Calculated properties

r2SCAN with half a core hole predicts that an O atom (neighbours Ga at 1.81 Å (which has 4 O), Ga at 1.85 Å (5 O), Ga at 1.96 Å (3 O); 2.5 Å from the defect) at an O vacancy (charge 0; the missing O was bonded to 2 Ga; nearest metals Ga at 1.4 Å, Ga at 1.6 Å, Ga at 2.7 Å, Ga at 3.6 Å and Ga at 3.6 Å) in amorphous Ga2O3 (smeared by 1 eV, energy axis anchored to the peak position measured for ZnO) (remark: not checked against measurements; a learned potential made the glass) has a X-ray absorption cross-section σ at O K-edge peak 1 of 3 of 1.13 Mb, an O K-edge XAS intensity at the top of peak 2 of 3 (as a cross section) of 0.83 Mb and a σ_abs at the 3rd of 3 O K-edge peaks of 0.70 Mb. r2SCAN on HSE06 geometries predicts that an indium–vacancy defect pair (In_Ga–Vac_N) in wurtzite GaN (charge 0, spin 1/2, about Cs symmetry, nucleus: N with 4 Ga at 1.93 to 1.95 Å, 1.95 Å from the atom with the most spin) has an e²Qq/h (¹⁴N) of -0.10 MHz and a ∫(ρ↑ − ρ↓) dV over the atom's Voronoi cell of 0.089 electrons.